First-principles data

crystal	case	theory	remark	result
dissociation of adsorbed MoOCl4 into adsorbed MoOCl3 and Cl on NH-precovered Mo(110) (10.7 NH per nm²)	lateral cell area: 1.12 nm²	rev-vdW-DF2	the layer rearranges into a higher form than its reference, and a lower one may exist	Mo-Cl bond length in the transition state (breaking bond) 3.11 Å; ν‡ (magnitude of the imaginary frequency, fixed slab) 101 cm^-1; net Bader charge of the adsorbate at the transition state -1.92 e; E_ZPE(TS) − E_ZPE(IS) -0.01 eV
MoCl4* dissociation to MoCl3* and Cl* on the Mo/N termination of β-Mo2N(001)	-	rev-vdW-DF2	it probably has a faster way to split	Mo-Cl bond length in the transition state (breaking bond) 2.94 Å; ν‡ (magnitude of the imaginary frequency, fixed slab) 99 cm^-1; net Bader charge of the adsorbate at the transition state -1.43 e; E_ZPE(TS) − E_ZPE(IS) -0.01 eV
reaction MoO2Cl2* + Si* → MoO2Cl* + SiCl* on Mo/Si-terminated tetragonal MoSi2(110)	-	rev-vdW-DF2	-	Mo-Cl bond length in the transition state (breaking bond) 3.96 Å; length of the forming Cl-Si bond in the transition state 2.72 Å; ν‡ (magnitude of the imaginary frequency, fixed slab) 52 cm^-1; net Bader charge of the adsorbate at the transition state -1.11 e; E_ZPE(TS) − E_ZPE(IS) -0.03 eV